[r2SCAN shifted to the HSE06 gap] TlAcBi2O6 (R3): refractive index at 589 nm (E ⊥ c) = 2.49, n_c(589 nm) = 2.37
[r2SCAN+U shifted to the HSE06 gap] Li3V2P3O12 (P2_1/c, #14): refractive index at 589 nm in a direction 54° from the a axis = 1.70, RI at 589 nm (along b) = 1.71, refractive index at 589 nm at 19° to the c axis = 1.74